DFT results

Ge(111) surface with each topmost Ge atom bonded to one H atom, etch step (*Ge)3GeH + HF(g) + H2O(g) → (*Ge)2GeHF + *GeH + H2O(g) (HF breaking the Ge-Ge back bond, with H2O as the proton's relay), 1.25 nm² cell | r²SCAN+rVV10 | lower bound on the imaginary frequency of the transition state 696 cm⁻¹
bare anatase TiO2(101), etch step *Ti + *OH + HBr(g) → *Ti-Br + H2O(g) (HBr turning OH into H2O; once the site has reacted with 1 HBr), 1.16 nm² cell | transition-state theory on r²SCAN+rVV10 (remark: not checked against measurements; the barrier may be largely the molecule's release from another site; the products lie above the transition state) | log10 of the rate of passage through the TS in s⁻¹ per free site from the gas-phase reactant at 1 Torr and 250 °C 4.4 | log10 of the rate of passage through the TS in s⁻¹ per free site from the gas-phase reactant at 1 Torr and 600 °C 3.8 | common logarithm of the rate coefficient in s⁻¹ for crossing the barrier from the adsorbed state at 25 °C 3.3 | common logarithm of the rate coefficient in s⁻¹ for crossing the barrier from the adsorbed state at 250 °C 7.5 | common logarithm of the rate coefficient in s⁻¹ for crossing the barrier from the adsorbed state at 600 °C 9.8
one Cu adatom on Cu(100) with substitutional Sn at x = 0.25 in the first atomic layer | transition-state theory on PBEsol with r²SCAN+rVV10's prefactor (remark: not checked against measurements; the adatom is partly embedded, or the surface buckles under it; probably depends on the cell's size; the added element's arrangement is assumed; the prefactor is assumed, and may be tenfold off) | exchange rate per path with a surface atom at 25 °C 220000 s⁻¹ | exchange rate per path with a surface atom at 100 °C 7e+06 s⁻¹ | exchange rate per path with a surface atom at 250 °C 3.6e+08 s⁻¹ | exchange rate per path with a surface atom at 400 °C 3.1e+09 s⁻¹
free-standing HfO₂ slab (parent phase: non-polar orthorhombic Pbcn, orientation: (001), cation layers: 6), indexed on a 4.9 × 5.7 × 5.2 Å cell, bare | HSE06 on r²SCAN+rVV10 geometries (remark: not checked against measurements) | surface energy σ (mean of both faces) 1.65 J m-2 | ΔE vs. bulk monoclinic (P21/c) 544.4 meV per cation | energy of the parent bulk crystal relative to the bulk monoclinic (P21/c) phase 65.5 meV per cation | absolute value of the vacuum-level discontinuity across the film 0.00 eV
fluorinated β-Ga2O3(010), with 11.6 F per nm², ligand transfer F* + CCl4 → Cl* + CFCl3, which hands Cl to a top Ga atom (originally bonded to 3 F and 2 O), 1.37 nm² cell | RPBE//r²SCAN+rVV10 (remark: not checked against measurements; includes a rearrangement after desorption; the ligand ends on another atom; the surface is metastable, as it has a lower form) | energy to desorb the gaseous product -0.98 eV
antipolar orthorhombic (Pbca) ZrO2 with Ge on 6.25% of the cation sites, clamped to the polar phase's (111) plane at -3% biaxial strain, in its own lowest orientation, one quasi-random Zr30Ge2O64 cell | HSE06 on r²SCAN+rVV10 geometries (remark: not checked against measurements) | computed energy band gap (counting any defect levels) 5.09 eV
clean TiN(100), reaction RuO4 → RuO3* + O* at a full inhibitor layer of N,N-dimethylaniline (bound by PhNMe2 → C8H10N* + ½ H2; 2.2 per nm²), 1.78 nm² cell, gas at 10 Pa | transition-state theory on optB88-vdW//r²SCAN+rVV10 (remark: not checked against measurements; an unconfirmed saddle; its electronic state is in doubt; with estimated vibrations) | log10 of the backward rate constant (s⁻¹) at 250 °C 9.0 | decadic logarithm of the reaction probability per incident molecule at 250 °C 0.0
interstitial O near the a-HfO₂/a-In₃GaZn₂O₈ interface, 5.8 Å into the amorphous In3GaZn2O8 from interface 2, bonded to 1 O at charge +2, bonded to 1 Ga + 2 In + 1 Zn at charge -2 | HSE06 hybrid DFT (remark: one site in one model; the defect moves or rebonds away from this site) | net spin moment of the cell at charge -2 0.00 μ_B | O–Ga bond length, the shortest bond of the O atom, in charge state -2 2.048 Å | net atomic charge on the O atom from IAO population analysis, charge state -2 -0.89 e